Task: estimate the HSE06 result for a (1 0 0)-oriented surface of Mo₂WNb₃ (space group Cmmm) (4.5 Å film) (remark: doubtful: the cells may differ in a second way, such as a distortion that only some of them made, so their differences needn't come from the stated change).
Answer: WF 4.40 eV

Q: What does r²SCAN+D3(BJ)-ATM give for a (1 1 0)-oriented surface of ZrZn₂Ge₂ (space group Cmcm) (11.2 Å film)?
A: The WF is 4.61 eV.